First-principles data

* chalcopyrite ZnGeSb2 [I-42d]: DFT (PBEsol) bulk modulus B<sub>0</sub> 52 GPa
* BaPdSb<sub>2</sub>Zn [#129]: PET-MAD-S 1.6 (machine-learned potential) bulk modulus B<sub>0</sub> 59 GPa
* Au<sub>5</sub>Pd<sub>6</sub>Zn [#71]: DFT (PBEsol) bulk modulus B<sub>0</sub> 176 GPa
* AgAuLa<sub>2</sub>Si<sub>2</sub> [#12]: DFT (PBEsol) bulk modulus B<sub>0</sub> 90 GPa
* Cl<sub>6</sub>KV [#216]: PET-OMat-S (machine-learned potential) bulk modulus B<sub>0</sub> 7 GPa
* Ge2Si2C [Imm2]: SevenNet-l3i5 (machine-learned potential) (remark: doubtful: it relaxed to a cell whose proportions differ from the given one's by over 8%) bulk modulus B<sub>0</sub> 101 GPa
* ordered In<sub>0.5</sub>Ga<sub>0.5</sub>P [#65]: r2SCAN meta-GGA bulk modulus B<sub>0</sub> 70 GPa
* GaIn<sub>3</sub>PdSr [#8]: r2SCAN meta-GGA bulk modulus B<sub>0</sub> 58 GPa
* AlGaO<sub>3</sub> [#161]: r2SCAN meta-GGA bulk modulus B<sub>0</sub> 245 GPa
* HfPt8 [I4/mmm]: PET-MAD-S 1.6 (machine-learned potential) bulk modulus B<sub>0</sub> 217 GPa
* Cd<sub>3</sub>HgS<sub>5</sub>Zn [#160]: DFT (PBEsol) bulk modulus B<sub>0</sub> 63 GPa
* Ca10N4SeS3 [P1]: SevenNet-0 (machine-learned potential) bulk modulus B<sub>0</sub> 58 GPa
* AlGa<sub>5</sub>P<sub>5</sub>Sb [#25]: DFT (PBEsol) bulk modulus B<sub>0</sub> 78 GPa
* Ta4Ti3VFe4 [P2/m]: PET-OMat-S (machine-learned potential) bulk modulus B<sub>0</sub> 182 GPa
* Ba<sub>2</sub>BiCu<sub>3</sub>O<sub>6</sub> [#123]: DFT (PBEsol) bulk modulus B<sub>0</sub> 96 GPa
* Ag<sub>2</sub>BeSe<sub>4</sub>Sn [#82]: DFT (PBEsol) bulk modulus B<sub>0</sub> 60 GPa
* Cd4SeSTe2 [I-4]: DFT (PBEsol) bulk modulus B<sub>0</sub> 49 GPa
* Ba<sub>6</sub>MoO<sub>12</sub>W [#148]: DFT (PBEsol) bulk modulus B<sub>0</sub> 89 GPa
* CoPdPt<sub>2</sub> [#123]: EAM (force field) bulk modulus B<sub>0</sub> 252 GPa
* ordered InP<sub>0.4</sub>As<sub>0.6</sub> [#5]: PET-MAD-S 1.6 (machine-learned potential) bulk modulus B<sub>0</sub> 59 GPa
* Mn3FeNi2 [P4/mmm]: DFT (PBEsol) bulk modulus B<sub>0</sub> 183 GPa
* Ca<sub>2</sub>In<sub>4</sub>O<sub>9</sub>Sr [#155]: SevenNet-0+D3(BJ) (machine-learned potential) bulk modulus B<sub>0</sub> 127 GPa
* KScTe<sub>4</sub> [#125]: HSE06 hybrid DFT bulk modulus B<sub>0</sub> 31 GPa
* SrAuZn [Pnma]: DFT (PBEsol) bulk modulus B<sub>0</sub> 56 GPa
* Bi<sub>2</sub>KO<sub>4</sub>Rb [#5]: SevenNet-0 (machine-learned potential) bulk modulus B<sub>0</sub> 21 GPa
* AgF<sub>12</sub>P<sub>2</sub> [#2]: rVV10 bulk modulus B<sub>0</sub> 19 GPa
* AuNi<sub>2</sub>Pd<sub>3</sub>Zn<sub>6</sub> [#107]: SevenNet-0 (machine-learned potential) (remark: doubtful: it relaxed to a cell whose proportions differ from the given one's by over 8%) bulk modulus B<sub>0</sub> 131 GPa
* RhYZn [#189]: MACE-MPA-0 (machine-learned potential) bulk modulus B<sub>0</sub> 83 GPa
* ordered Ga<sub>2</sub>Se<sub>1.5</sub>Te<sub>1.5</sub> [#8]: DFT (PBEsol) bulk modulus B<sub>0</sub> 28 GPa
* CaZrSiGeO7 [P1]: r2SCAN meta-GGA bulk modulus B<sub>0</sub> 141 GPa
* MgCoZn12 [C2/m]: DFT (PBEsol) bulk modulus B<sub>0</sub> 95 GPa
* Ti6CoS2 [P-62m]: r2SCAN meta-GGA bulk modulus B<sub>0</sub> 157 GPa